Simulation summary

Q: What does DFT-LDA give for TaAl₂Cu (P4/mmm, tetragonal)?
A: The heat of formation is -0.27 eV per atom.

Task: estimate the DFT (PBEsol) result for VMo₂Mn (F4̄3m, cubic).
Answer: modulus of rigidity (Hill average) 121.8 GPa, Young's modulus (Voigt–Reuss–Hill average) 316.6 GPa, elastic stiffness constant C11 486.2 GPa, elastic stiffness constant C12 152.4 GPa, elastic stiffness constant C44 98.42 GPa and polycrystalline Poisson's ratio ν (Hill average) 0.300

Task: estimate the r2SCAN meta-GGA result for BaAlBO₃F₂ (P6₃/m, hexagonal).
Answer: min. optical phonon freq. at Γ (imag. as negative) 77.92 1/cm, κ_l,avg (300 K) 2.821 W/(m K), κ_ph ∥ c at room temperature 2.441 W/(m K) and mean phonon thermal conductivity κ_ph at room temperature, excluding phonon-isotope scattering 2.860 W/(m K)

Q: What does r2SCAN meta-GGA give for Sn₇C (Amm2, orthorhombic)?
A: The min. optical phonon freq. at Γ (imag. as negative) is 26.53 1/cm.

Task: estimate the PET-OMAD-S (machine-learned potential) result for TiSe (P6₃/mmc, hexagonal) (+1% uniaxial strain along [0001], other dimensions held) (remark: without LO-TO splitting).
Answer: highest Γ-point phonon frequency 276 1/cm

Q: What does r2SCAN meta-GGA give for BaLuTe₂ (R3̄m, rhombohedral)?
A: The bulk resistivity × MFP, basal plane is 20.64 10⁻¹⁶ Ω m² and the bulk resistivity × MFP, c direction is 26.18 10⁻¹⁶ Ω m².

Q: What does HSE06 hybrid DFT give for Ti5TaAu2 (P-4m2)?
A: The calculated band gap E_g is 0.00 eV.

Task: estimate the r2SCAN+rVV10 result for Sn2PtSe6 (P-31m) (+1.5% biaxial strain in the (0001) plane).
Answer: strain energy E_s 4.777 meV per atom and avg. in-plane stress (+ = tension) 1.998 GPa

Task: estimate the PET-OMat-S (machine-learned potential) result for ScGe₂ (Cmcm, orthorhombic) (-1% biaxial strain in the (001) plane).
Answer: V/N 18.4 Å³ per atom

Task: estimate the r2SCAN meta-GGA result for ScHfTaO₆ (P4₂nm, tetragonal) (+1.5% uniaxial strain along [100]).
Answer: strain energy E_s 1.215 meV per atom and σ_uniaxial (tensile > 0) 2.180 GPa

Q: What does DFT-LDA give for CdV₂Te₄ (C2/m, monoclinic)?
A: The V/N is 24.9 Å³ per atom.

Task: estimate the DFT-LDA result for ZrNi₄Au (F4̄3m, cubic).
Answer: heat of formation -0.50 eV per atom